DFT results

[PBEsol] BaSrCr2O6 in #225, +1% equibiaxial strain in (001): calculated bandgap = 0.0 eV
[r2SCAN] Pb2TiTaO6 in I4/m: calculated bandgap = 0.0 eV
[HSE06@PBE] La3YO6 in #156, uniaxial strain ∥ [1-100]: -1%: calculated bandgap = 5.9 eV
[r2SCAN] Na2GeO3 in #36, +3% equibiaxial strain in (001): calculated bandgap = 3.6 eV
[HSE06@PBE] Sn3CdO4 in C2/m: calculated bandgap = 1.7 eV
[PBEsol] ScGaAl2N4 in #6: calculated bandgap = 3.2 eV
[LDA] MoSTe in #156, +1% equibiaxial strain in (0001): calculated bandgap = 0.0 eV
[PBEsol] AlB2N3 in P3m1: calculated bandgap = 3.5 eV